crystal  symmetry  case  functional  remark  result
Gd-doped antipolar orthorhombic Pbca Hf0.5Zr0.5O2 with 12.5% Gd on the cation sites and 3.12% charge-compensating O vacancies on the O sites  -  clamped to the polar phase's (111) plane at +2% biaxial strain, in its own lowest orientation, one quasi-random Hf14Zr14Gd4O62 cell  HSE06 on r2SCAN+rVV10 geometries  not checked against measurements; the polar phase is strongly distorted  film energy relative to the polar orthorhombic phase (Pca2_1) film -5.9 meV per formula unit
Zn at the Σ11 (113)[1-10] symmetric tilt grain boundary of fcc Al  -  most stable site, one solute atom per 0.93 nm²  r2SCAN meta-GGA  -  r_min(Zn–Al) measured from the solute 2.63 Å; net atomic charge of the Zn solute (Bader) -0.68 e; Voronoi cell volume of the Zn solute 16.2 Å^3
ordered Hf0.5Zr0.5O2  Pc  lanthanum–tungsten defect pair (La_{Zr}–W_{Hf}), polar orthorhombic phase, Hf and Zr in alternate (001) planes, charge +1  r2SCAN meta-GGA  -  net Bader charge of one oxygen atom located 3.7 Å from the center of the defect, for the higher-valued of 2 kinds of site there -1.23 e; Bader effective charge of an individual O atom at a distance of 3.9 Å from the defect center -1.32 e; Bader effective charge of an individual O atom at a distance of 4.2 Å from the defect center -1.33 e
amorphous mixed oxide of indium, gallium and zinc in the atomic proportions 2:1:3  -  O atom (bonded to 1 In, 1 Ga and 2 Zn; 2.65 Å from the defect) at an O vacancy with one H 3.6 Å away (charge -1; as H on metal; the missing O was bonded to 1 In, 2 Ga and 1 Zn; the metals nearest to the vacant site are Ga at 1.3 Å, In at 1.7 Å, Zn at 2.7 Å, Ga at 3.1 Å and Zn at 3.3 Å)  HSE06 on r2SCAN geometries  such values missed their lab check; a learned potential made the glass; metals trap two of the electrons, and in HSE06 such forms are almost never as stable as charge +1; the sign means little, as η is near 1  oxygen-17 quadrupolar coupling C_Q -3.30 MHz
isolated slab with 6 metal-atom layers built from bulk P21/c ZrO2 in the (-111) orientation  -  bare, doped with 2 Nd for Zr and 1 O vacancy per 44 Å² cell, dopants in the second cation layer  one-shot HSE06 on r2SCAN+rVV10 orbitals and geometries  the same calculation in r2SCAN+rVV10 missed its lab check; includes a move of the O vacancy to the surface  energy of segregation from the centre of the film (negative if favourable) -0.444 eV per Nd
rutile SnO2  P42/mnm  S on O's site, neutral, 1e20 defects/cm³  r2SCAN + T-matrix and Boltzmann transport  this method missed its lab check  mean phonon-defect scattering rate at 1.5 THz (mass perturbation only) 0.014 ns⁻¹; mean phonon-defect scattering rate at 2 THz (mass perturbation only) 0.043 ns⁻¹; mean phonon-defect scattering rate at 3 THz (mass perturbation only) 0.23 ns⁻¹; mean phonon-defect scattering rate at 4 THz (mass perturbation only) 2.1 ns⁻¹; mean phonon-defect scattering rate at 6 THz (mass perturbation only) 24 ns⁻¹; mean phonon-defect scattering rate at 8 THz (mass perturbation only) 10 ns⁻¹
bare Cu2O(111)  -  surface O atom (bonded to 3 Cu, and to Zn of the adsorbate; 0.3 Å below the adsorbate-free surface's top heavy atom) beside reacted ZnEt2 (split into C2H5Zn (on Cu and O) and C2H5O (with O from the slab, with no bond to the surface)), coverage 0.81 per nm²  HSE06 ΔSCF on r2SCAN+rVV10 geometries  its lab check passed, but had no case like this; another termination may be more stable; the surface is metastable, as it has a lower form; includes a rearrangement of the slab; other products may be lower  BE(O 1s) relative to E_vac of the surface prior to adsorption (single-line experimental calibration) 535.50 eV; O 1s core-level shift with respect to the substrate line -0.17 eV
dehydrated amorphous SiO2 surface exposing strained silicon atoms and bearing 1.4 free OH groups per square nanometer  -  surface O atom (bonded to 2 Si, and to Zr of the adsorbate; 0.6 Å below the adsorbate-free surface's top heavy atom) beside intact adsorbed ZrCp(NMe2)3, coverage 0.69 per nm²  HSE06 ΔSCF on r2SCAN+rVV10 geometries  its lab check passed, but had no case like this; one small patch, and a learned potential made the glass; the surface is metastable, as it has a lower form; partly dissociated, with a bond stretched by over 18%; at best metastable, as a reacted form is lower  BE(O 1s) relative to E_vac of the surface prior to adsorption (single-line experimental calibration) 537.07 eV; O 1s core-level shift with respect to the substrate line -1.09 eV
dissociation of adsorbed SiH3Cl into adsorbed SiH3 and adsorbed Cl on Ni-terminated δ-Ni2Si(100), axes ordered b < a < c, at a CH2CHCH2 precoverage of 2.9 nm⁻²  -  1.05 nm² cell  harmonic transition-state theory on optB88-vdW//rev-vdW-DF2  the same calculation in rev-vdW-DF2 missed its lab check on clean surfaces' barriers; the barrier may be too high, as the path starts above the reactants' lowest state; the layer rearranges into a higher form than its reference, and a lower one may exist; the barrier may be too low, as DFT didn't follow the whole path  base-10 logarithm of the reaction probability per incident gas molecule at 300 °C, if not blocked by the layer -3.2
AlAs(110) clean surface  -  reaction Te (adatom) + As (top layer) → Te (top layer) + As (adatom) (an adatom's exchange into the top layer), 1.36 nm² cell  rev-vdW-DF2//r2SCAN+rVV10  not checked against measurements  E_act 0.77 eV; E_a,rev 0.61 eV
zinc-blende SiGe  F-43m  interstitial Cr, an ordered alloy, charge +1, spin 5/2, about Td symmetry, nucleus: Si with 4 Ge at 2.40 Å, 6.07 Å from the atom with the most spin, mean of 12 alike  r2SCAN on HSE06 geometries  the isotropic part lacks core polarization  Fermi-contact hyperfine coupling a for silicon-29 -1.40 MHz; ²⁹Si dipolar hyperfine coupling T (A∥ = a_iso + 2T) -0.15 MHz
4-atom copper nucleus on the clean GaAs(110) surface  -  lowest form found, unreacted with the surface  HSE06+D3(BJ)//r2SCAN+rVV10  the same calculation in r2SCAN+rVV10 missed its lab check; an atom lies within the surface; includes a change of depth between the clusters; rests on an intact structure that is metastable against reacting with the surface  dissociation energy into adsorbed 2-atom and 2-atom clusters 0.41 eV